DFT results

V_O with added H near the a-SiO<sub>2</sub>/a-InGaZnO<sub>4</sub> interface, in the amorphous InGaZnO<sub>4</sub>, 6.4 Å away from interface 1
functional: HISS
remark: one site in one model; a nearby site is lower; a lower state of another sort isn't counted; a lower structure may be missing; the passivant doesn't stay bonded at the defect; includes a wider rearrangement of the stack; an unsure charge correction; not checked against measurements
energy released on binding a free H atom, with the Fermi level at the valence-band maximum of amorphous InGaZnO<sub>4</sub>: 6.95 eV
detachment energy of hydrogen as a free atom when the Fermi level lies at midgap of amorphous InGaZnO<sub>4</sub>: 5.17 eV